| formula | case | theory | remark | result |
|---|---|---|---|---|
| amorphous In-Ga-Zn oxide (In:Ga:Zn = 2:3:1) | O atom (bonded to 1 In and 2 Ga; to 2 In and 2 Ga without the defect; 2.35 Å from the defect) at an O vacancy (charge +2; the missing O was bonded to 1 In and 2 Ga; nearest metals In at 1.9 Å, Ga at 2.5 Å, Ga at 2.6 Å, Ga at 3.0 Å and Ga at 3.3 Å) | HSE06 on r²SCAN geometries | such values missed their lab check; a learned potential made the glass | ¹⁷O quadrupolar coupling constant C_Q 5.26 MHz |
| amorphous gallium-zinc oxide (1:1 Ga:Zn) | O atom (bonded to 1 Ga and 2 Zn; 2.34 Å from the defect) at interstitial H (charge -1; as a hydroxyl; nearest metals Zn at 2.4 Å, Ga at 2.4 Å, Zn at 2.4 Å, Zn at 2.6 Å and Ga at 3.2 Å) | LAK on r²SCAN geometries | such values missed their lab check; a learned potential made the glass; metals trap two of the electrons; includes a lasting rearrangement of the glass; the sign means little, as η is near 1 | ¹⁷O quadrupolar coupling constant C_Q -3.46 MHz |
| amorphous gallium-zinc oxide (2:1 Ga:Zn) | O atom (neighbours Ga at 1.85 Å (which has 4 O), Ga at 1.93 Å (3 O), Zn at 2.08 Å (4 O); 3.7 Å from the defect) at an O vacancy holding one H (charge -1; as H on metal; the missing O was bonded to 2 Ga and 1 Zn; nearest metals Ga at 1.8 Å, Ga at 1.9 Å, Ga at 3.1 Å, Ga at 3.1 Å and Zn at 3.3 Å) | DFT (r2SCAN) | such values missed their lab check; a learned potential made the glass; metals trap two of the electrons; the sign means little, as η is near 1 | ¹⁷O quadrupolar coupling constant C_Q 5.68 MHz; quadrupolar asymmetry parameter η_Q 0.97 |
| Ga2O3 (amorphous) | O atom (bonded to 3 Ga; to 4 Ga without the defect; 3.42 Å from the defect) at interstitial H (charge +1; as a hydroxyl; nearest metals Ga at 2.5 Å, Ga at 2.5 Å, Ga at 2.7 Å, Ga at 2.9 Å and Ga at 3.1 Å) | HSE06 on r²SCAN geometries | such values missed their lab check; a learned potential made the glass | ¹⁷O quadrupolar coupling constant C_Q 5.68 MHz |
| amorphous In-Ga-Zn oxide (In:Ga:Zn = 2:1:2) | O atom (bonded to 3 In and 1 Zn; 3.12 Å from the defect) at two interstitial H from a split H2 (charge 0; as one H on metal and a hydroxyl; the metals nearest to either H are In at 1.9 Å, Zn at 2.4 Å, Zn at 2.4 Å, Zn at 2.5 Å and Zn at 2.5 Å) | HSE06 on r²SCAN geometries | such values missed their lab check; a learned potential made the glass | ¹⁷O quadrupolar coupling constant C_Q 2.74 MHz |
| amorphous InGaZnO_x (In/Ga/Zn molar ratio 5/1/6) | O atom (bonded to 2 In and 2 Zn; 2.91 Å from the defect) at an O vacancy holding one H (charge -1; as H on metal; the missing O was bonded to 1 In, 1 Ga and 2 Zn; nearest metals Ga at 1.5 Å, Zn at 1.9 Å, In at 2.0 Å, Zn at 2.7 Å and Zn at 2.8 Å) | HSE06 on r²SCAN geometries | such values missed their lab check; a learned potential made the glass; it may ionize in a larger cell; metals trap two of the electrons, and in HSE06 such forms are almost never as stable as charge +1 | ¹⁷O quadrupolar coupling constant C_Q 1.28 MHz |
| amorphous InGaZnO_x (In/Ga/Zn molar ratio 1/3/6) | O atom (bonded to 1 Ga and 3 Zn; 2.42 Å from the defect) at interstitial H (charge +1; as a hydroxyl; nearest metals Zn at 2.3 Å, Zn at 2.4 Å, Ga at 2.5 Å, Zn at 2.6 Å and Ga at 2.7 Å) | LAK on r²SCAN geometries | such values missed their lab check; a learned potential made the glass; the sign means little, as η is near 1 | ¹⁷O quadrupolar coupling constant C_Q 2.65 MHz |
| amorphous In-Ga oxide (In:Ga = 1:2) | O atom (bonded to 1 In and 2 Ga; 3.32 Å from the defect) at an O vacancy with one H 2.3 Å away (charge -1; as H on metal; the missing O was bonded to 1 In and 3 Ga; the metals nearest to the vacant site are Ga at 1.6 Å, Ga at 1.7 Å, Ga at 2.3 Å, In at 2.7 Å and Ga at 3.3 Å) | DFT (r2SCAN) | such values missed their lab check; a learned potential made the glass; metals trap two of the electrons, and in HSE06 such forms are almost never as stable as charge +1 | ¹⁷O quadrupolar coupling constant C_Q 5.80 MHz; quadrupolar asymmetry parameter η_Q 0.22 |
| amorphous indium-zinc oxide (5:1 In:Zn) | O atom (bonded to 4 In; 3.51 Å from the defect) at an O vacancy with one H 3.4 Å away (charge -1; as H on metal; the missing O was bonded to 3 In and 1 Zn; the metals nearest to the vacant site are In at 1.7 Å, In at 2.0 Å, In at 2.4 Å, In at 2.5 Å and Zn at 3.7 Å) | HSE06 on r²SCAN geometries | such values missed their lab check; a learned potential made the glass; the structure isn't a minimum in HSE06; it may ionize in a larger cell; metals trap two of the electrons, and in HSE06 such forms are almost never as stable as charge +1 | ¹⁷O quadrupolar coupling constant C_Q 2.94 MHz |
| amorphous In-Zn oxide (In:Zn = 1:3) | O atom (bonded to 4 Zn; 3.44 Å from the defect) at an O vacancy (charge +2; the missing O was bonded to 1 In and 3 Zn; nearest metals Zn at 2.1 Å, Zn at 2.1 Å, In at 2.5 Å, Zn at 2.8 Å and In at 3.3 Å) | DFT (r2SCAN) | such values missed their lab check; a learned potential made the glass | ¹⁷O quadrupolar coupling constant C_Q -1.71 MHz; quadrupolar asymmetry parameter η_Q 0.60 |
| amorphous gallium-zinc oxide (5:1 Ga:Zn) | O atom (bonded to 3 Ga at 1.84 to 1.89 Å), pristine structure from quench run 5 | LAK on r²SCAN geometries | such values missed their lab check; a learned potential made the glass | ¹⁷O quadrupolar coupling constant C_Q 4.55 MHz |
| amorphous indium-zinc oxide (1:5 In:Zn) | O atom (neighbours Zn at 1.89 Å (which has 3 O), Zn at 1.94 Å (4 O), Zn at 1.98 Å (4 O), Zn at 2.00 Å (4 O); 3.04 Å from the defect) at an O vacancy (charge +2; the missing O was bonded to 1 In and 3 Zn; nearest metals Zn at 2.4 Å, Zn at 2.5 Å, Zn at 2.7 Å, Zn at 3.1 Å and In at 3.1 Å) | DFT (r2SCAN) | such values missed their lab check; a learned potential made the glass; includes a lasting rearrangement of the glass | ¹⁷O quadrupolar coupling constant C_Q 3.02 MHz; quadrupolar asymmetry parameter η_Q 0.70 |
| amorphous indium-zinc oxide (1:1 In:Zn) | O atom (neighbours Zn at 1.98 Å (which has 4 O), Zn at 1.98 Å (3 O), Zn at 2.08 Å (6 O), In at 2.23 Å (6 O); 2.5 Å from the defect) at an O vacancy holding one H (charge -1; as H on metal; the missing O was bonded to 1 In and 3 Zn; nearest metals Zn at 2.2 Å, Zn at 2.2 Å, Zn at 2.2 Å, In at 2.3 Å and Zn at 2.7 Å) | LAK on r²SCAN geometries | such values missed their lab check; a learned potential made the glass; it may ionize in a larger cell; metals trap two of the electrons, and in HSE06 such forms are almost never as stable as charge +1 | ¹⁷O quadrupolar coupling constant C_Q 2.76 MHz; quadrupolar asymmetry parameter η_Q 0.70 |
| amorphous InGaZnO_x (In/Ga/Zn molar ratio 1/3/2) | O atom (bonded to 3 Ga; 3.10 Å from the defect) at an O vacancy holding one H (charge +1; as H on metal; the missing O was bonded to 3 Ga; nearest metals Ga at 1.8 Å, Ga at 1.8 Å, Ga at 3.3 Å, Ga at 3.4 Å and Ga at 3.4 Å) | LAK on r²SCAN geometries | such values missed their lab check; a learned potential made the glass | ¹⁷O quadrupolar coupling constant C_Q -5.12 MHz |
| amorphous In-Ga-Zn oxide (In:Ga:Zn = 1:1:2) | O atom (bonded to 2 In and 2 Zn; 3.24 Å from the defect) at an O vacancy (charge +2; the missing O was bonded to 2 In and 2 Zn; nearest metals Zn at 2.3 Å, In at 2.3 Å, In at 2.4 Å, Zn at 2.9 Å and Zn at 3.2 Å) | HSE06 on r²SCAN geometries | such values missed their lab check; a learned potential made the glass; includes a lasting rearrangement of the glass; the sign means little, as η is near 1 | ¹⁷O quadrupolar coupling constant C_Q 2.25 MHz |
| amorphous In-Ga-Zn oxide (In:Ga:Zn = 5:1:3) | O atom (bonded to 2 In and 2 Zn; 3.48 Å from the defect) at interstitial H (charge -1; as a hydroxyl; nearest metals Ga at 2.3 Å, Zn at 2.4 Å, In at 2.7 Å, Zn at 2.8 Å and In at 2.9 Å) | LAK on r²SCAN geometries | such values missed their lab check; a learned potential made the glass; it may ionize in a larger cell; metals trap two of the electrons, and in HSE06 such forms are almost never as stable as charge +1; includes a lasting rearrangement of the glass | ¹⁷O quadrupolar coupling constant C_Q -3.01 MHz |